Simulation summary

r²SCAN predicts that an In atom (bonded to 5 O; 3.41 Å from the defect) at interstitial H (charge -1; as a hydroxyl; nearest metals Ga at 2.5 Å, In at 2.6 Å, Zn at 2.8 Å, Zn at 2.9 Å and In at 3.1 Å) in amorphous InGaZnO4 (remark: not checked against measurements; a learned potential made the glass; it may ionize in a larger cell; metals trap two of the electrons, and in HSE06 such forms are almost never as stable as charge +1; without the cell's charged background, about 0.2 eV higher per unit of positive charge; with the core hole its sign may differ) has a ΔE_B(In 1s, initial state) with respect to the pristine-film In average of 0.07 eV and a change in the atom's initial-state In 1s binding energy on introducing the defect of 0.03 eV.